[HSE03] C6H7NO3 [No. 11], pressurized to 3 GPa (remark: doubtful): hole mass (harmonic mean over directions) = 1.887 m_e